Calculated properties

compound & space group & case & theory & vacuum work function [eV] \\
\hline
Ni3Si2 & Cmcm & (110) surface, no spin & DFT (r2SCAN) & 4.92 \\
Y4SiSe3 & #166 & (01-18) face & DFT-PBEsol & 3.20 \\
Y2NiIr & #225 & (111) face, nonmagnetic calculation & DFT (r2SCAN) & 3.03 \\
NiBeSi & #62 & (210) face, nonmagnetic calculation & DFT (r2SCAN) & 4.84 \\
K2F & #164 & (01-11) face & DFT (r2SCAN) & 2.13 \\
Ta2VRe2 & #139 & (001) face & DFT (r2SCAN) & 4.29 \\
Ta6Mo2FeBe3 & #164 & (11-21) face & DFT (r2SCAN) & 4.19 \\
Sm5Ir3 & #130 & (221) face & DFT (r2SCAN) & 2.81 \\
TiRuSi & Pnma & (101) surface & DFT (r2SCAN) & 4.01 \\
LuTi2B4C & #166 & (0001) face & DFT (r2SCAN) & 3.36 \\
Co2CdIn5 & #66 & (110) face & DFT (r2SCAN) & 4.05 \\
V2B2C & R-3m & (01-15) surface & DFT (r2SCAN) & 4.51 \\
Sc4Hf2Tc3Al3 & P-3m1 & (0001) surface & DFT (r2SCAN) & 3.62 \\
Pd2B & #58 & (101) face & DFT (r2SCAN) & 5.10 \\
Ba3Ge & #63 & (001) face & r2SCAN+rVV10 & 2.01 \\
D019 ZrNi3 & #194 & (10-10) face, nonmagnetic calculation & DFT (r2SCAN) & 3.86 \\
MgAl3 & #123 & (101) face & DFT (r2SCAN) & 3.97 \\
ScGeO & #129 & (100) face & DFT-PBEsol & 3.79 \\
HfTaWSn & #63 & (010) face & DFT-PBEsol & 3.86 \\
Ca5Sm2Rh & #166 & (01-18) face & DFT-PBEsol & 3.08 \\
MgV2B6 & #166 & (11-23) face & DFT (r2SCAN) & 4.37 \\
TaAu2 & P6/mmm & (11-22) surface & r2SCAN+rVV10 & 4.88 \\
LiAuGa2 & #225 & (311) face & DFT (r2SCAN) & 3.86 \\
PtGa & #194 & (20-21) face & DFT (r2SCAN) & 4.50 \\